We ran GGA-PBEsol on α-Si3N4 (+4.5% [0001]/[11-20] shear strain) and found that its low-frequency dielectric constant is 8.3. When unstrained Si3N4 (α, P31c) is measured, the static permittivity is 7.68 (CVD, at 35 GHz, density 3.15 g/cm3). When BaMoO4 (I41/amd) is calculated with GGA-PBEsol (remark: doubtful), the hole eff. mass (directional harmonic avg.) is 2.551 m_e. We ran HSE on PbScO2F (P2_1/m) and found that its atomic volume is 16.1 A^3/atom. We ran HSE on Sc2MnAgC (P4/mmm) (+0.5% uniaxial strain along [001]) and found that its net magnetization is 0.00 Bohr magnetons per atom. We ran r²SCAN+rVV10 on AlIn3GeO8 (Cm) and found that its CBM effective mass is 0.26 m_e. We ran r²SCAN on SrMgZn2Ge2 (P-3m1) (-0.8% (0001) biaxial strain) and found that its ε⊥ (normal to the (0001) plane) is 0.641 %. We ran r²SCAN+D3(BJ)-ATM on Ru4Al7In5 (Cm) and found that its atomic volume is 18.9 A^3/atom. When Hf5C2Ge2Sn (R3m) is calculated with r²SCAN, the density is 9.584 g/cm³, the average nearest-neighbor distance is 2.376 Å, the length of lattice vector a is 3.357 Å, the c-axis lattice parameter is 62.88 Å and the Hf-site bond distance averaged over the first neighbor shell is 2.415 Å. We ran GGA-PBEsol on SrCd2Br5Cl (Cm) and found that its atomic volume is 31.9 A^3/atom. We ran GGA-PBEsol on SrCaO2 (P4/nmm) (2/2 superlattice) and found that its ΔHf is -2.92 eV per atom. When SrPdO3 (C2/m) (in the unit cell of BaPdO3) is calculated with vdW-DF, the theoretical energy gap is 1.16 eV. We ran HSEsol on TiZn2Si (P4/mmm) (-2% biaxial strain in the (001) plane) and found that its DOS within ~0.2 eV of EF is 0.213 states/eV per atom, its mean Fermi speed is 8.254 10⁵ m/s, its strain energy Es is 11.13 meV atom⁻¹ and its ⟨σ∥⟩ (tension positive) is -6.544 GPa. We ran HSEsol on LiSnAs (R-3m) and found that its theoretical energy gap is 0.00 eV. We ran optB88-vdW on rock-salt AlP (Fm-3m) (remark: without LO-TO splitting) and found that its maximum zone-center phonon frequency (no LO-TO splitting) is 205 1/cm. Experimentally, AlP (F-43m) has a zone-centre TO phonon of 54.6 meV (300 K). When Ni3Sn4 (C2/m) (+2.4% [010]/[100] shear strain) is calculated with BLYP, the DOS within ~0.2 eV of EF is 0.425 states/eV per atom. We ran GGA-PBEsol on ZnAl2GeN4 (I-42m) and found that its atomic volume is 10.9 A^3/atom.